Simulation summary

Boltzmann equation in the hybrid HSE06 run on MgMoN2 (space group #194), temperature: 300 finished: HSE06-BTE ⟨κ_l⟩ at 300 K = 59.63 W/m-K, κ_L along the lowest-κ direction at 300 K (HSE06, BTE) = 31.78 W/m-K, ratio of κ_L along the most conductive direction to that along the least conductive at 300 K (Boltzmann transport, HSE06) = 2.31, average phonon linewidth-to-frequency ratio at 300 K from the Boltzmann transport equation with HSE06 = 0.44 %, proportion of lattice thermal conductivity due to interband phonon tunnelling at 300 K (Boltzmann transport, HSE06) = 0.25 %
Boltzmann equation in the hybrid HSE06 run on Sr2MgAs2 (space group #72), temperature: 300 finished: HSE06-BTE ⟨κ_l⟩ at 300 K = 2.28 W/m-K, κ_L along the lowest-κ direction at 300 K (HSE06, BTE) = 1.83 W/m-K, ratio of κ_L along the most conductive direction to that along the least conductive at 300 K (Boltzmann transport, HSE06) = 1.52, average phonon linewidth-to-frequency ratio at 300 K from the Boltzmann transport equation with HSE06 = 1.96 %, proportion of lattice thermal conductivity due to interband phonon tunnelling at 300 K (Boltzmann transport, HSE06) = 7.31 %
Boltzmann equation in the hybrid HSE06 run on Tb3AlS6 (space group #36), temperature: 300 finished: HSE06-BTE ⟨κ_l⟩ at 300 K = 3.05 W/m-K, κ_L along the lowest-κ direction at 300 K (HSE06, BTE) = 2.38 W/m-K, ratio of κ_L along the most conductive direction to that along the least conductive at 300 K (Boltzmann transport, HSE06) = 1.49, average phonon linewidth-to-frequency ratio at 300 K from the Boltzmann transport equation with HSE06 = 1.77 %, proportion of lattice thermal conductivity due to interband phonon tunnelling at 300 K (Boltzmann transport, HSE06) = 5.98 %
Boltzmann equation in the hybrid HSE06 run on ScAsTe (space group P4/nmm), temperature: 300 (remark: without scattering by electrons; metallic, and in good metals electrons carry most of the heat; the lattice part leaves out scattering by electrons, so may be too high) finished: HSE06-BTE ⟨κ_l⟩ at 300 K = 3.95 W/m-K, HSE06 lattice thermal conductivity along the least conductive direction at 300 K = 1.66 W/m-K, HSE06 anisotropy ratio (max/min) of the lattice thermal conductivity at 300 K = 3.07
Boltzmann equation in the hybrid HSE06 run on chalcopyrite magnesium germanium arsenide, temperature: 300 finished: HSE06-BTE ⟨κ_l⟩ at 300 K = 15.74 W/m-K, κ_L along the lowest-κ direction at 300 K (HSE06, BTE) = 15.04 W/m-K, ratio of κ_L along the most conductive direction to that along the least conductive at 300 K (Boltzmann transport, HSE06) = 1.14, average phonon linewidth-to-frequency ratio at 300 K from the Boltzmann transport equation with HSE06 = 0.61 %, proportion of lattice thermal conductivity due to interband phonon tunnelling at 300 K (Boltzmann transport, HSE06) = 1.02 %
Boltzmann equation in the hybrid HSE06 run on LuInO3 (space group P63cm), temperature: 300 finished: HSE06-BTE ⟨κ_l⟩ at 300 K = 8.80 W/m-K, κ_L along the lowest-κ direction at 300 K (HSE06, BTE) = 8.39 W/m-K, ratio of κ_L along the most conductive direction to that along the least conductive at 300 K (Boltzmann transport, HSE06) = 1.15, average phonon linewidth-to-frequency ratio at 300 K from the Boltzmann transport equation with HSE06 = 2.25 %, proportion of lattice thermal conductivity due to interband phonon tunnelling at 300 K (Boltzmann transport, HSE06) = 5.51 %
Boltzmann equation in the hybrid HSE06 run on La4O4SeS2 (space group Amm2), temperature: 300 finished: HSE06-BTE ⟨κ_l⟩ at 300 K = 6.16 W/m-K, κ_L along the lowest-κ direction at 300 K (HSE06, BTE) = 3.78 W/m-K, ratio of κ_L along the most conductive direction to that along the least conductive at 300 K (Boltzmann transport, HSE06) = 2.05, average phonon linewidth-to-frequency ratio at 300 K from the Boltzmann transport equation with HSE06 = 1.85 %, proportion of lattice thermal conductivity due to interband phonon tunnelling at 300 K (Boltzmann transport, HSE06) = 3.36 %
Boltzmann equation in the hybrid HSE06 run on Na5VO5 (space group #57), temperature: 300 finished: HSE06-BTE ⟨κ_l⟩ at 300 K = 1.78 W/m-K, κ_L along the lowest-κ direction at 300 K (HSE06, BTE) = 1.45 W/m-K, ratio of κ_L along the most conductive direction to that along the least conductive at 300 K (Boltzmann transport, HSE06) = 1.37, average phonon linewidth-to-frequency ratio at 300 K from the Boltzmann transport equation with HSE06 = 4.20 %, proportion of lattice thermal conductivity due to interband phonon tunnelling at 300 K (Boltzmann transport, HSE06) = 34.33 %